Simulation summary

Ti2Au2Cu2InAl in P-4m2 | r²SCAN | theoretical density 9.962 g/cm³ | nearest-neighbor distance averaged over all atoms 2.699 Å | cell parameter a 4.449 Å | unit cell dimension c 6.389 Å | avg. NN distance at the Au site (13 neighbors) 2.882 Å